With TASK, we obtain for Ge on Si's site near the interface of pseudomorphic Si0.75Ge0.25 on Si(001) (0.7 Å on the Si side of interface 1, site bonded to 4 Si atoms) (remark: one site in one model; shallow levels aren't counted) a defect charge q stable over the whole Si0.75Ge0.25 bandgap of 0.00 e.
With DFT-HSE06, we obtain for an O vacancy close to the interface of a HfO2/SiO2 gate stack on Si0.75Ge0.25(001) biaxially strained to match Si (1.3 Å from the upper (001) face of Si0.75Ge0.25, interface 1, into amorphous SiO2, 2 Si bonded) (remark: one site in one model; shallow levels aren't counted) a defect charge q stable over the whole Si0.75Ge0.25 bandgap of 0.00 e.
Calculations on an O dangling bond (backed by one Si) with added OH near the interface of SiO2 on Si0.75Ge0.25(001) strained to Si (5.4 Å into the amorphous SiO2 from interface 1) with HISS (remark: one site in one model; shallow levels aren't counted; a lower structure may be missing) yield a defect charge q stable over the whole Si0.75Ge0.25 bandgap of 0.00 e.